Calculated properties

When an In vacancy near the interface of pseudomorphic In0.5Ga0.5As on InP(001) (6.7 Å into the InP from interface 1, at a site bonded to 4 P) is calculated with HSE06 (remark: one site in one model; the defect moves or rebonds away from this site), the total spin magnetic moment (q = +2) is 1 μB, the d(P–P), shortest across the vacancy in the +2 charge state is 2.26 Å and the peak single-atom spin from Hirshfeld population analysis, on In, in the +2 charge state is 0.26 μB.